| formula | symmetry | method | remark | result |
|---|---|---|---|---|
| CrFe₄Rh | No. 216 | r²SCAN | doubtful | GH 84.14 GPa; Hill Young's modulus EH 218.6 GPa; stiffness matrix element C11 291.7 GPa; stiffness matrix element C12 126.2 GPa; stiffness matrix element C44 85.08 GPa; orbital part of the moment on the most strongly magnetic element -0.036 μ_B |
| CsMoO₆Se | No. 149 | MACE-MPA-0 (machine-learned potential) | - | GH 14.73 GPa; Hill Young's modulus EH 39.15 GPa; stiffness matrix element C11 101.0 GPa; stiffness matrix element C12 49.01 GPa; stiffness matrix element C13 13.17 GPa; stiffness matrix element C33 41.09 GPa |